First-principles data

[PET-OMat-S (machine-learned potential)] Zr4Co7Ge6 (Im-3m), +1.6% biaxial strain parallel to (001): mean atomic volume = 14.7 Å³/atom
[HSEsol] Sc2AlN3 (P-3m1), at the lattice parameters of Sc2GaN3: calculated direct band gap = 3.020 eV
[PBE] WMoTe4, 2D sheet, in-plane εxx = εyy = -1.2%: harmonic mean of the directional hole effective masses = 0.543 m₀, total energy per atom referenced to zero strain = 3.535 meV per atom, avg. in-plane σ2D (tension > 0) = -1.312 N/m
[PBEsol] SrCaTiMnO6 (Pmmm), +1.5% biaxial strain parallel to (001): largest atomic spin magnetic moment = 2.311 μB, total energy per atom referenced to zero strain = 5.535 meV per atom, average in-plane normal stress (+ tensile, − compressive) = 5.304 GPa
[PBEsol] K2Na3I5 (I4/mmm): average electron effective mass = 0.29 m₀
[MACE-MPA-0 (machine-learned potential)] HfTi3O8 (Cm), (001) in-plane biaxial strain of +3.6%, no out-of-plane cell relaxation (remark: doubtful): total energy per atom referenced to zero strain = 33.73 meV per atom, average in-plane normal stress (+ tensile, − compressive) = 10.20 GPa
[LDA] CoNi3Si8 (P4/mmm): average DOS within approximately ±0.4 eV of the Fermi level = 0.200 states/eV per atom
[PET-OMat-S (machine-learned potential)] HfZr2N3 (P21/m), +0.5% axial strain in the [100] direction: total energy per atom referenced to zero strain = 0.262 meV per atom, longitudinal stress in uniaxial tension (+) or compression (−) = 1.403 GPa
[WC] rutile VO2 (P42/mnm), +1.6% biaxial strain parallel to (001): average DOS within approximately ±0.2 eV of the Fermi level = 0.502 states/eV per atom, spin polarisation in the vicinity of the Fermi level = 85.85 %, largest atomic spin magnetic moment = 0.991 μB
[PBE+D3(BJ)] ScSe (P-3m1): average DOS within approximately ±0.4 eV of the Fermi level = 0.462 states/eV per atom
[PBEsol] CoAgGaSb (Pmn21) (remark: doubtful: it includes the strain energy of another functional's geometry): formation energy from the elements = 0.04 eV per atom
[PBE] AuZn (P63/mmc): D_calc = 11.36 g/cc, mean nearest-neighbor separation = 2.696 Å, a = 4.027 Å, c-axis lattice parameter = 5.463 Å, mean distance d_avg of the 6 nearest atoms from the Zn site = 2.696 Å
[GFN1-xTB (tight binding)] 8H-SiC (P63mc), +1.5% biaxial strain parallel to (10-10): harmonic mean of the directional hole effective masses = 0.936 m₀, total energy per atom referenced to zero strain = 7.014 meV per atom, average in-plane normal stress (+ tensile, − compressive) = 6.512 GPa [measured: unstrained SiC (4H, P63mc): hole mass = 1 m_e (300 K)]
[PBE] Pr2Cr3CoGe4 (P-4m2): mean atomic volume = 18.3 Å³/atom
[PBE+D3(BJ)] NbReSe4 (P-6m2): formation energy from the elements = -0.51 eV per atom
[PBE] In3GaAs4 (P-43m), +0.8% axial strain in the [111] direction: total energy per atom referenced to zero strain = 0.350 meV per atom
[rev-vdW-DF2] Ge2BiSbTe5 (R3m), at p = 3 GPa: (V − V0)/V0 = -7.032 %
[PBE] GeSb2Te4, 2D sheet: average in-plane Young's modulus Y2D = 83.93 N/m
[PBEsol] La2ScAlO6 (I4/m), +1.6% biaxial strain in the (001) plane, other dimensions held: average electron effective mass = 0.71 m₀
[PW91] TaNbCo6 (P-6m2): formation energy from the elements = -0.22 eV per atom
[rigid-ion Morse (force field)] GeTi2O6 (C2) (remark: doubtful): bulk modulus K = 96 GPa
[r2SCAN] TiCoNi2Al2 (Amm2), +1.6% axial strain in the [010] direction: average DOS within approximately ±0.2 eV of the Fermi level = 0.650 states/eV per atom, total energy per atom referenced to zero strain = 2.074 meV per atom, longitudinal stress in uniaxial tension (+) or compression (−) = 3.377 GPa
[RPBE] MoS2, 2D sheet (remark: without LO-TO splitting): highest optical phonon frequency at Γ = 453 cm^-1
[r2SCAN] FeCr2Te4 (Fd-3m): formation energy from the elements = -0.31 eV per atom